Relaxed structures from a DFT study of these cases:
- the reaction Pd* + CH3CN(g) → Pd(CH3CN)* at a top Pd atom (originally bonded to 4 Cl) on α-PdCl2(110)
- the reaction Pd(CH3CN)* + 2 Cl* → Pd vacancy + PdCl2(CH3CN)(g) at a top Pd atom (originally bonded to 4 Cl) on α-PdCl2(110)
- the reaction Pd* + 2 Cl* → Pd vacancy + PdCl2(g) at a top Pd atom (originally bonded to 4 Cl) on α-PdCl2(110)
- the reaction Pd* + 2 Cl* + CH3CN(g) → Pd vacancy + PdCl2(CH3CN)(g) at a top Pd atom (originally bonded to 4 Cl) on α-PdCl2(110)
- the vacancy left by removing a top Pd atom (originally bonded to 4 Cl) and 2 Cl on α-PdCl2(110)
- the etch reaction PdCl2(s) + CH3CN(g) → PdCl2(CH3CN)(g) of bulk PdCl2 (Pnnm)
- a top Pd atom (originally bonded to 4 Cl) carrying 1 CH3CN on α-PdCl2(110)

They can include metastable forms and reference structures, such as a clean host or a free molecule. Learned potentials proposed many of the starting structures, and made any amorphous part.

A slab (2 C, 48 Cl, 3 H, 1 N and 24 Pd atoms), relaxed in r2SCAN+rVV10 with the first 20 atoms held:
78
Lattice="13.2985 0 0 6.4494 11.6299 0 0 0 30" pbc="T T F"
Cl 9.604 1.729 6
Cl 7.892 4.637 6
Cl 6.179 7.544 6
Cl 17.766 10.452 6
Cl 6.134 1.641 6.928
Cl 4.422 4.548 6.93
Cl 16.008 7.456 6.928
Cl 14.296 10.364 6.93
Pd 11.44 0.853 7.105
Pd 3.921 2.296 7.088
Pd 9.727 3.76 7.105
Pd 15.507 5.203 7.088
Pd 8.015 6.668 7.105
Pd 13.795 8.111 7.088
Pd 6.303 9.575 7.104
Pd 12.083 11.018 7.088
Cl 3.413 0.039 7.16
Cl 1.701 2.946 7.162
Cl 13.287 5.854 7.16
Cl 11.575 8.761 7.162
Cl 11.592 2.895 8.166
Cl 9.875 5.809 8.165
Cl 8.156 8.708 8.183
Cl 6.464 11.629 8.157
Cl 16.766 9.851 9.512
Cl 8.558 1.109 9.558
Cl 6.858 4.019 9.55
Cl 5.116 6.904 9.602
Cl 14.98 6.853 10.23
Cl 5.11 1.038 10.437
Pd 14.481 4.611 10.544
Cl 12.252 5.239 10.513
Pd 12.767 7.5 10.503
Cl 13.278 9.761 10.477
Pd 10.434 0.255 10.615
Pd 2.9 1.701 10.634
Pd 8.707 3.151 10.639
Cl 3.404 3.957 10.574
Pd 5.287 8.965 10.641
Pd 11.061 10.412 10.598
Pd 6.984 6.044 10.664
Cl 8.845 11.071 10.716
Cl 10.559 8.159 10.782
Cl 13.997 2.37 10.85
Cl 10.557 2.287 11.728
Cl 8.86 5.19 11.73
Cl 18.761 11.035 11.667
Cl 7.1 8.068 11.777
Cl 15.702 9.258 12.93
Cl 7.455 0.472 13.028
Cl 5.743 3.385 13.014
Cl 3.937 6.25 13.127
Cl 13.805 6.411 13.381
Cl 4.07 0.335 14.038
Cl 12.193 9.095 13.998
Pd 7.59 2.515 14.097
Pd 5.836 5.402 14.137
Pd 17.471 8.335 14.09
Pd 15.797 11.268 14.055
Pd 11.743 6.829 14.21
Pd 9.988 9.716 14.203
Cl 7.766 10.394 14.193
Pd 1.881 1.008 14.291
Cl 13 1.803 14.273
Cl 9.534 7.495 14.684
Cl 2.508 3.168 14.824
Cl 11.427 4.643 14.926
Cl 9.391 1.622 15.25
Pd 13.598 3.837 15.164
Cl 7.693 4.537 15.216
Cl 17.642 10.391 15.152
Cl 5.883 7.389 15.335
H 14.725 8.453 16.022
N 14.198 5.427 16.174
C 14.58 6.457 16.504
C 15.034 7.782 16.83
H 16.124 7.796 16.905
H 14.596 8.118 17.77

A slab (2 C, 48 Cl, 3 H, 1 N and 24 Pd atoms), relaxed in r2SCAN+rVV10 with the first 20 atoms held:
78
Lattice="13.2985 0 0 6.4494 11.6299 0 0 0 30" pbc="T T F"
Cl 9.604 1.729 6
Cl 7.892 4.637 6
Cl 6.179 7.544 6
Cl 17.766 10.452 6
Cl 6.134 1.641 6.928
Cl 4.422 4.548 6.93
Cl 16.008 7.456 6.928
Cl 14.296 10.364 6.93
Pd 11.44 0.853 7.105
Pd 3.921 2.296 7.088
Pd 9.727 3.76 7.105
Pd 15.507 5.203 7.088
Pd 8.015 6.668 7.105
Pd 13.795 8.111 7.088
Pd 6.303 9.575 7.104
Pd 12.083 11.018 7.088
Cl 3.413 0.039 7.16
Cl 1.701 2.946 7.162
Cl 13.287 5.854 7.16
Cl 11.575 8.761 7.162
Cl 11.608 2.911 8.142
Cl 9.878 5.806 8.169
Cl 8.176 8.721 8.154
Cl 6.459 11.624 8.162
Cl 8.575 1.116 9.467
Cl 6.81 3.989 9.544
Cl 5.142 6.885 9.481
Cl 16.681 9.805 9.517
Cl 13.269 9.781 10.387
Cl 5.124 1.053 10.512
Cl 3.408 3.971 10.455
Cl 14.991 6.885 10.477
Pd 10.417 0.233 10.561
Pd 2.907 1.717 10.595
Cl 13.997 2.375 10.643
Pd 8.705 3.145 10.573
Pd 14.49 4.627 10.569
Pd 6.985 6.041 10.592
Pd 12.77 7.527 10.567
Pd 5.263 8.937 10.557
Pd 11.056 10.431 10.583
Cl 10.55 8.171 10.682
Cl 12.275 5.274 10.76
Cl 8.847 11.094 10.765
Cl 10.595 2.304 11.594
Cl 7.144 8.102 11.633
Cl 8.833 5.171 11.701
Cl 18.692 10.953 11.654
Cl 7.547 0.582 12.92
Cl 4.075 6.365 12.966
Cl 15.595 9.244 13.046
Cl 5.717 3.424 13.062
Cl 12.893 1.608 13.813
Cl 12.215 9.297 13.797
Cl 13.88 6.283 13.922
Pd 15.803 11.319 14.043
Pd 1.807 1.243 14.113
Pd 7.636 2.596 14.05
Pd 5.902 5.488 14.074
Pd 17.476 8.386 14.076
Pd 10.019 9.978 14.123
Cl 4.072 0.608 14.201
Pd 11.739 7.091 14.315
Cl 7.805 10.599 14.255
Cl 9.524 7.728 14.378
Cl 2.285 3.495 14.462
Cl 9.54 1.757 15.077
Pd 13.545 4.374 15.155
Cl 7.69 4.584 15.239
Cl 6.039 7.533 15.155
Cl 11.317 5.044 15.306
Cl 17.534 10.374 15.266
N 13.301 2.928 16.474
C 13.18 1.937 17.038
H 6.558 11.523 16.969
C 13.04 0.652 17.667
H 11.989 0.455 17.879
H 13.618 0.611 18.59

A molecule (2 C, 2 Cl, 3 H, 1 N and 1 Pd atoms), relaxed in r2SCAN+rVV10:
9
pbc="F F F"
Pd 1.658 -1.727 0.703
Cl 3.04 -3.327 1.314
Cl -0.119 -3.042 0.497
N 0.566 -0.171 0.169
C -0.157 0.662 -0.152
C -1.07 1.702 -0.555
H -0.518 2.606 -0.812
H -1.76 1.925 0.259
H -1.64 1.373 -1.423

A molecule (2 C, 2 Cl, 3 H, 1 N and 1 Pd atoms), relaxed in r2SCAN+rVV10:
9
pbc="F F F"
Pd -1.185 -1.643 1.655
Cl -1.202 -0.21 3.389
Cl -1.351 -3.327 0.173
N -0.328 -0.454 0.46
C 0.192 0.265 -0.266
C 0.843 1.169 -1.178
H 1.896 0.903 -1.27
H 0.763 2.19 -0.805
H 0.372 1.106 -2.158

A molecule (2 C, 2 Cl, 3 H, 1 N and 1 Pd atoms, net moment 2 μB), relaxed in r2SCAN+rVV10:
9
pbc="F F F"
Pd -0.777 -2.52 -0.485
Cl -2.269 -2.28 -2.159
Cl 1.099 -3.656 0.038
N -0.329 -0.559 0.088
C 0.028 0.516 0.278
C 0.476 1.865 0.515
H -0.116 2.319 1.31
H 0.364 2.456 -0.394
H 1.525 1.858 0.81
